Within r²SCAN, AgMg2AlS4 (I-42m) is found to have a formation energy of -1.29 eV/atom.

Within HSE, Sr2Al2O5 (Ima2) is found to have a formation energy of -3.03 eV/atom.

layered perovskite Ca3Ti2O7 was studied in r²SCANh, where its formation energy equals -3.42 eV/atom. In experiments on it, the formation enthalpy is -4004 kJ/mol, or -3.4582 eV/atom (298 K).

SnO (stannous oxide) (Cmce) was studied in r²SCAN+rVV10, where its formation energy equals -1.27 eV/atom. Measurements on SnO (romarchite, P4/nmm) find a formation enthalpy of -285.8 kJ/mol.

Within r²SCAN, Fe3Pd4 (I4/mmm) is found to have a formation energy of -0.13 eV/atom.

Within r²SCAN+rVV10, Mg2ZnSeS2 (Cmc21) is found to have a formation energy of -1.35 eV/atom.

Within HSE, Li2ZrTeO6 (R3) is found to have a formation energy of -2.17 eV/atom.

Sb3TeSe2 (P-3m1) was studied in r²SCAN+rVV10, where its formation energy equals -0.19 eV/atom.

ScSbTe3 (Pnma) was studied in HSE06+D3, where its formation energy equals -0.76 eV/atom.

TiNiZn3 (P4/nmm) was studied in r²SCAN, where its formation energy equals -0.22 eV/atom.

Within r²SCAN+U, Mg2MnAsO6 (P1) is found to have a formation energy of -2.24 eV/atom.

Ca3IrN3 (Cmcm) was studied in r²SCAN, where its formation energy equals -0.83 eV/atom.

Mn3As (Cmcm) was studied in r²SCAN, where its formation energy equals -0.28 eV/atom.

Within r²SCAN, alpha-cesium perrhenate (I41/amd) is found to have a formation energy of -2.05 eV/atom. Experimentally, CsReO4 (Pnma) has a formation enthalpy of -1.859 eV/atom (298 K).

rock-salt yttrium mononitride (Fm-3m) was studied in r²SCANh, where its formation energy equals -1.97 eV/atom. Measurements on YN (Fm-3m) find a formation enthalpy of -71.5 kcal/mol (fcc, 298 K).

Within r²SCAN+rVV10, Zr3BiTe (P21/m) is found to have a formation energy of -0.68 eV/atom.

Within r²SCAN+U, Cs2CoO3 (Cmce) is found to have a formation energy of -1.40 eV/atom.

Within HSE, wolframite-type scandium tantalate is found to have a formation energy of -3.34 eV/atom.

Within r²SCAN+rVV10, Al5As3S3 (Cm) is found to have a formation energy of -0.85 eV/atom.

LiAsTeO6 (P-31c) was studied in r²SCAN, where its formation energy equals -1.37 eV/atom.

olivine-type Ca2GeS4 was studied in r²SCAN, where its formation energy equals -1.61 eV/atom.

TaRu2 (Pnma) was studied in r²SCAN+rVV10, where its formation energy equals -0.31 eV/atom.

Cu2B2Se3S (C2) was studied in r²SCAN+rVV10, where its formation energy equals -0.26 eV/atom.

γ-sulfur trioxide trimer was studied in r²SCAN+rVV10, where its formation energy equals -1.16 eV/atom. In experiments on S3O9 (Pna21), the formation enthalpy is -109.34 kcal/mol for SO3 (γ, 298 K).

CaBr4 (P-1) was studied in r²SCAN, where its formation energy equals -1.37 eV/atom.

Within r²SCAN, VMoB2 (Amm2) is found to have a formation energy of -0.74 eV/atom.

Within vdW-DF-cx, SiTe (silicon monotelluride) (Cmc21) is found to have a formation energy of 0.03 eV/atom.

Within r²SCAN, Ti3B4 (Immm) is found to have a formation energy of -0.99 eV/atom.

Ba6ZrS8 (Fm-3m) was studied in r²SCAN, where its formation energy equals -2.30 eV/atom.

Within r²SCAN, Sc8TiN6 (R-3) is found to have a formation energy of -1.71 eV/atom.

Within r²SCAN, BaNb4O5F (P4/mmm) is found to have a formation energy of -2.67 eV/atom.

Within r²SCAN+U, CuMg2V2O8 (P-1) is found to have a formation energy of -2.39 eV/atom.